{"compound": "ordered Hf1.5Zr0.5CN", "space_group": "Pm, #6", "system": "neutral nitrogen vacancy (next to 5 Hf and 1 Zr), supercell size: 32 atoms, reference: pure elements", "method": "DFT (PBEsol)", "formation energy [eV]": 3.51}
{"compound": "antifluorite Na2O", "system": "neutral oxygen vacancy, 48-site supercell, μ_O at the O-rich limit", "method": "DFT (r2SCAN)", "remark": "doubtful", "formation energy [eV]": 5.33}
{"compound": "Cd6Se5Te", "space_group": "P3m1, #156", "system": "neutral antisite tellurium on the selenium sublattice (site 5 of 5), supercell size: 36 atoms, reference: pure elements", "method": "DFT (PBEsol)", "formation energy [eV]": 0.42}
{"compound": "In3Ag3Mg2", "space_group": "P-6m2, #187", "system": "neutral magnesium vacancy (site 1 of 2), supercell size: 24 atoms, reference: pure elements", "method": "MACE-MPA-0 (machine-learned potential)", "formation energy [eV]": 0.34}
{"compound": "Al2GaAsSb2", "space_group": "Cm, #8", "system": "neutral antisite antimony on the arsenic sublattice, supercell size: 30 atoms, reference: pure elements", "method": "DFT (r2SCAN)", "formation energy [eV]": 0.57}
{"compound": "ordered PtGe0.25Si0.75", "space_group": "Pmc21, #26", "system": "neutral antisite silicon on the germanium sublattice, supercell size: 32 atoms, reference: pure elements", "method": "SevenNet-0 (machine-learned potential)", "formation energy [eV]": -0.31}
{"compound": "ordered Ga0.5Al0.5P", "space_group": "R3m, #160", "system": "neutral antisite aluminum on the phosphorus sublattice (next to 1 Al and 3 Ga), supercell size: 28 atoms, reference: pure elements", "method": "DFT (r2SCAN)", "remark": "doubtful: it includes the strain energy of another functional's geometry", "formation energy [eV]": 3.94}
{"compound": "SnPbSe2", "space_group": "P1, #1", "system": "neutral antisite selenium on the lead sublattice (site 3 of 3), supercell size: 24 atoms, reference: pure elements", "method": "DFT (PBE)", "remark": "doubtful: it includes the strain energy of another functional's geometry", "formation energy [eV]": 2.11}
{"compound": "AlGa5As6", "space_group": "R3, #146", "system": "neutral aluminum vacancy, supercell size: 48 atoms, reference: pure elements", "method": "DFT (PBE)", "formation energy [eV]": 3.45}
{"compound": "ZrS2", "space_group": "P21/c, #14", "system": "neutral zirconium interstitial, 24-site supercell, μ_S at the S-rich limit", "method": "DFT (PBE)", "remark": "doubtful: it includes the strain energy of another functional's geometry", "formation energy [eV]": 3.56}
{"compound": "In2Al5AsSb6", "space_group": "P1", "system": "neutral In interstitial, 28-atom cell, from the pure elements", "method": "PET-MAD-S 1.6 (machine-learned potential)", "formation energy [eV]": 1.73}
{"compound": "Ge2SiN4", "space_group": "Pm, #6", "system": "neutral germanium vacancy (site 1 of 4), supercell size: 42 atoms, reference: pure elements", "method": "DFT (PBEsol)", "remark": "doubtful: it includes the strain energy of another functional's geometry", "formation energy [eV]": 9.44}
{"compound": "Na3AgS2", "space_group": "Ibam", "system": "neutral Ag-on-Na antisite (site 1 of 2), 24-atom cell, from the pure elements", "method": "PBE+D3(BJ)", "remark": "doubtful: it includes the strain energy of another functional's geometry", "formation energy [eV]": 1.95}
{"compound": "RhAl2", "space_group": "P4/mmm, #123", "system": "neutral rhodium interstitial, 24-site supercell, μ_Al at the Al-rich limit", "method": "WC", "formation energy [eV]": -0.18}
{"compound": "Au3Pd", "space_group": "I4/mmm, #139", "system": "neutral interstitial oxygen atom, 32-site supercell, μ_Au at the Au-rich limit", "method": "DFT (PBEsol)", "formation energy [eV]": 2.18}
{"compound": "NbZrHfN3", "space_group": "Imm2, #44", "system": "neutral niobium vacancy, supercell size: 30 atoms, reference: pure elements", "method": "MACE-MPA-0 (machine-learned potential)", "formation energy [eV]": 0.76}
{"compound": "YSc2InN4", "space_group": "I-4m2", "system": "neutral Sc vacancy (site 1 of 2), under -0.75% of biaxial strain in the (001) plane, 40-atom cell, from the pure elements", "method": "DFT (PBEsol)", "formation energy [eV]": 8.77}
{"compound": "ordered Sn0.5Ge0.25Si0.25", "space_group": "R3m, #160", "system": "neutral interstitial oxygen atom, supercell size: 28 atoms, reference: pure elements", "method": "DFT (PBE)", "formation energy [eV]": -2.95}
{"compound": "ordered Sn0.1Si0.4Ge0.5", "space_group": "Cm, #8", "system": "neutral germanium vacancy (site 3 of 5), supercell size: 30 atoms, reference: pure elements", "method": "PET-OMat-S (machine-learned potential)", "formation energy [eV]": 1.03}
{"compound": "Ti2HfCN2", "space_group": "Imm2", "system": "neutral N vacancy (site 2 of 2), 30-atom cell, from the pure elements", "method": "LAK", "remark": "doubtful: it includes the strain energy of another functional's geometry", "formation energy [eV]": 3.03}
{"compound": "ordered In0.5Al0.5BP2", "space_group": "R3m, #160", "system": "neutral indium vacancy, supercell size: 32 atoms, reference: pure elements", "method": "DFT (PBE)", "formation energy [eV]": -0.40}
{"compound": "wurtzite MgSe", "system": "neutral interstitial copper atom, 36-site supercell, μ_Mg at the Mg-rich limit", "method": "DFT (PBEsol)", "formation energy [eV]": 2.27}
{"compound": "Hf3Ge2", "space_group": "P4/mbm, #127", "system": "neutral hafnium vacancy (6-fold site), 30-site supercell, μ_Hf at the Hf-rich limit", "method": "MACE-MPA-0 (machine-learned potential)", "formation energy [eV]": 3.04}
{"compound": "NbTaO5", "space_group": "P21/m, #11", "system": "neutral tantalum vacancy, supercell size: 28 atoms, reference: pure elements", "method": "DFT (r2SCAN)", "remark": "doubtful: it includes the strain energy of another functional's geometry", "formation energy [eV]": 18.52}
{"compound": "AlIn5Sb6", "space_group": "Pmm2, #25", "system": "neutral interstitial oxygen atom, supercell size: 24 atoms, reference: pure elements", "method": "PBE+D3", "remark": "doubtful: it includes the strain energy of another functional's geometry", "formation energy [eV]": -1.76}
{"compound": "SnSi5C6", "space_group": "P31m, #157", "system": "neutral silicon vacancy (site 1 of 2), supercell size: 36 atoms, reference: pure elements", "method": "MACE-MPA-0 (machine-learned potential)", "formation energy [eV]": 5.84}
{"compound": "Mo4Se3Te5", "space_group": "Cm", "system": "neutral Te vacancy (site 3 of 5), 24-atom cell, from the pure elements", "method": "rVV10", "formation energy [eV]": 2.57}
{"compound": "Pt4S3Se3Te2", "space_group": "Pm", "system": "neutral Se vacancy (site 2 of 3), 24-atom cell, from the pure elements", "method": "PBE+D3(BJ)", "formation energy [eV]": 1.91}
{"compound": "TiHfCN", "space_group": "R3m", "system": "neutral Ti vacancy, 28-atom cell, from the pure elements", "method": "LAK", "remark": "doubtful: it includes the strain energy of another functional's geometry", "formation energy [eV]": 4.85}
{"compound": "PbGeO4", "space_group": "Cmmm, #65", "system": "neutral oxygen vacancy (4-fold site), supercell size: 24 atoms, reference: pure elements", "method": "DFT (LDA)", "formation energy [eV]": 2.04}
{"compound": "ordered CdS0.5Te0.5", "space_group": "R3m, #160", "system": "neutral interstitial hydrogen atom, supercell size: 28 atoms, reference: pure elements", "method": "optB88-vdW", "remark": "doubtful: it includes the strain energy of another functional's geometry", "formation energy [eV]": 1.65}
{"compound": "AlSb", "space_group": "P3m1, #156", "system": "neutral interstitial hydrogen atom, +2.25% biaxial (0001) strain, 36-atom supercell, Sb-rich conditions", "method": "PET-OMat-S (machine-learned potential)", "formation energy [eV]": 1.05}